Calculated properties

crystal  symmetry  case  functional  remark  result
(111) Pd1 Sn6 Sr2 surface  Cmce, no. 64  -  DFT (PBEsol)  -  surface energy 0.69 J/m²
(101) Ag1 Al1 Zn2 surface  Pmm2, no. 25  -  r2SCAN meta-GGA  on the ZnAl side of (101), C next to Al, H to Al and Zn  barrier to splitting gaseous CH4 in r2SCAN 1.818 eV; barrier to splitting adsorbed CH4 in r2SCAN 1.92 eV; transition-state energy for splitting CH4 in r2SCAN 1.82 eV; energy of CH4's fragments side by side in r2SCAN 0.86 eV
(110) beta-gallium(III) nitride surface  -  -  r2SCAN meta-GGA  -  surface energy 2.02 J/m²
TaVNi  Amm2  (102) surface, no spin  r2SCAN meta-GGA  -  surface energy 2.95 J/m²
chalcopyrite copper gallium disulfide  -  -  the study of doping limits (r2SCAN+rVV10, against HSE06's band edges)  -  n-type doping limit below the conduction-band bottom 0.77 eV; p-type doping limit above the valence-band top -0.35 eV
(170) In2 Pd1 Sr1 surface  Cmcm, no. 63  -  r2SCAN meta-GGA  -  work function 3.11 eV
CaSn2O4  Imma  -  r2SCAN meta-GGA  -  formation energy -2.07 eV per atom
Ag2 Ge1 Hg1 S2 Te2  C2, no. 5  -  r2SCAN meta-GGA  -  electronic permittivity by r2SCAN 10.88
Ga2 O9 V4  P3̄c1, no. 165  -  r2SCAN+rVV10  -  bulk modulus 232 GPa
(210) Ge3 Pt2 surface  Pnma, no. 62  -  r2SCAN meta-GGA  -  surface energy 1.15 J/m²
Cd1 Li2 Si1  P6₃/mmc, no. 194  -  r2SCAN meta-GGA  -  density 3.60 g/cm³; energy above competing phases -10 meV/atom; cohesive energy 2.47 eV/atom; states at Fermi level 0.08 per eV per atom
Au5 Cr3  Cmmm, no. 65  -  r2SCAN+rVV10  -  density 14.48 g/cm³; energy above competing phases 12 meV/atom; cohesive energy 3.89 eV/atom; states at Fermi level 0.21 per eV per atom